How well do first-principles methods describe RbZr2(PO4)3 (R-3c)?

Density. Calculations give 3.42 g/cm³ with r2SCAN. Experiment gives 3.51 g/cm³ (single crystal, directly measured density) and 3.48 g/cm³ (single crystal, X-ray density, X-ray diffraction).

Thermal expansion at 300 K. Calculations give -4.8 10⁻⁶/K with a learned potential, quasi-harmonic to first order, on a structure that the potential relaxed and DFT didn't. Measurements give -0.36 10⁻⁶/K (rhombohedral, NaZr2(PO4)3 type, 293 to 1273 K, average linear coefficient).